First-principles data

amorphous In-Ga-Zn-O (In:Ga:Zn = 4:1:1), O atom (neighbours Zn at 1.91 Å (which has 4 O), In at 2.10 Å (6 O), In at 2.24 Å (5 O), In at 2.36 Å (6 O); 3.84 Å from the defect) at an O vacancy holding one H (charge -1; as H on metal; the missing O was bonded to 2 In and 2 Ga; nearest metals Ga at 1.8 Å, Ga at 2.2 Å, In at 2.3 Å, In at 2.3 Å and Ga at 3.4 Å); r2SCAN (remark: such values missed their lab check; a learned potential made the glass; the structure isn't a minimum in HSE06; it may ionize in a larger cell; metals trap two of the electrons, and in HSE06 such forms are almost never as stable as charge +1); C_Q(¹⁷O): -4.55 MHz; asymmetry ηQ of the quadrupole coupling tensor: 0.55
amorphous In-Ga-Zn-O (In:Ga:Zn = 3:2:1), O atom (bonded to 2 Ga; 2.93 Å from the defect) at an O vacancy holding one H (charge -1; as H on metal; the missing O was bonded to 2 In, 1 Ga and 1 Zn; nearest metals Ga at 2.1 Å, In at 2.1 Å, Zn at 2.4 Å, In at 2.5 Å and In at 3.6 Å); HSE06 on r2SCAN geometries (remark: such values missed their lab check; a learned potential made the glass; metals trap two of the electrons, and in HSE06 such forms are almost never as stable as charge +1; includes a lasting rearrangement of the glass); C_Q(¹⁷O): 4.68 MHz
amorphous In-Ga-Zn-O (In:Ga:Zn = 3:1:2), O atom (bonded to 3 In and 1 Zn at 1.95 to 2.29 Å), pristine, quenched model 7; r2SCAN with semicore states (remark: such values missed their lab check; a learned potential made the glass); C_Q(¹⁷O): -1.94 MHz
amorphous In2O3, O atom (bonded to 3 In; 3.70 Å from the defect) at an O vacancy (charge 0; the missing O was bonded to 3 In; nearest metals In at 1.7 Å, In at 2.0 Å, In at 2.6 Å, In at 3.8 Å and In at 3.8 Å); r2SCAN (remark: such values missed their lab check; a learned potential made the glass; it may ionize in a larger cell); C_Q(¹⁷O): 5.02 MHz; asymmetry ηQ of the quadrupole coupling tensor: 0.35
melt-quenched amorphous InGaZnO₄ (quench rate 270 K/ps), O atom (bonded to 3 In and 1 Zn; 3.60 Å from the defect) at interstitial H (charge -1; as a hydroxyl; nearest metals In at 2.6 Å, In at 2.7 Å, Ga at 2.8 Å, In at 2.8 Å and In at 3.0 Å); LAK on r2SCAN geometries (remark: such values missed their lab check; a learned potential made the glass; metals trap two of the electrons, and in HSE06 such forms are almost never as stable as charge +1; includes a lasting rearrangement of the glass); C_Q(¹⁷O): 1.85 MHz
amorphous In-Ga-Zn-O (In:Ga:Zn = 1:1:4), O atom (bonded to 2 In and 2 Zn; to 2 In and 1 Zn without the defect; 2.41 Å from the defect) at interstitial H (charge -1; as a hydroxyl; nearest metals Zn at 2.5 Å, In at 2.5 Å, Zn at 2.6 Å, Zn at 2.6 Å and In at 2.7 Å); LAK on r2SCAN geometries (remark: such values missed their lab check; a learned potential made the glass; it may ionize in a larger cell; metals trap two of the electrons, and in HSE06 such forms are almost never as stable as charge +1; includes a lasting rearrangement of the glass; the sign means little, as η is near 1); C_Q(¹⁷O): 1.63 MHz
amorphous In-Ga-Zn-O (In:Ga:Zn = 3:1:1), O atom (bonded to 3 In and 1 Ga; 3.73 Å from the defect) at an O vacancy holding one H (charge -1; as H on metal; the missing O was bonded to 2 In and 2 Zn; nearest metals Ga at 1.6 Å, In at 1.6 Å, Zn at 2.1 Å, Ga at 3.2 Å and Zn at 3.4 Å); LAK on r2SCAN geometries (remark: such values missed their lab check; a learned potential made the glass; it may ionize in a larger cell; metals trap two of the electrons, and in HSE06 such forms are almost never as stable as charge +1); C_Q(¹⁷O): 3.15 MHz
indium zinc oxide (amorphous, 1 In per 3 Zn), O atom (bonded to 1 In and 2 Zn; to 1 In and 3 Zn without the defect; 3.03 Å from the defect) at an O vacancy holding one H (charge +1; as H on metal; the missing O was bonded to 1 In and 3 Zn; nearest metals Zn at 1.9 Å, Zn at 1.9 Å, Zn at 2.5 Å, In at 2.7 Å and In at 3.3 Å); r2SCAN (remark: such values missed their lab check; a learned potential made the glass; the structure isn't a minimum in HSE06); C_Q(¹⁷O): -5.03 MHz; asymmetry ηQ of the quadrupole coupling tensor: 0.67